First-principles data

- am-SiO2 with a surface OH concentration of 4.1 per nm², N atom (in a molecule with no bond to the surface; bonded to 2 C and Ta; one of 4 alike) of intact adsorbed Ta(NMe2)5, surface concentration Γ = 0.69 nm⁻²: HSE06 ΔSCF on r2SCAN+rVV10 geometries (remark: not checked against measurements; one small patch, and a learned potential made the glass; the surface is metastable, as it has a lower form; at best metastable, as a reacted form is lower) shift of the N 1s binding energy relative to N bonded to 2 C and Ta in gaseous Ta(NMe2)5, mean over 4 alike atoms -0.05 eV
- w-AlN, substitutional Ge on the Al site paired with substitutional Zn on the Al site (Ge_Al–Zn_Al), charge 0, atom: N with 1 Ge at 1.83 Å, 2 Al at 1.88 to 1.89 Å and 1 Zn at 2.06 Å, 1.8 Å from the defect: HSE06 ΔSCF on r2SCAN geometries (remark: such values missed their lab check) N 1s core-level shift relative to the perfect crystal 0.27 eV